Simulation summary

compound, symmetry, method, volume [Å³/atom]
Li6CoV(CO3)2(PO4)2, Pm, r²SCAN+U, 10.2
intermetallic YMg2Au4Ga, R-3m, r²SCAN, 19.1
intermetallic CaAu8Al4, I4/mmm, r²SCAN, 17.7
intermetallic Nb6PdPt, Pm-3, r²SCAN, 17.3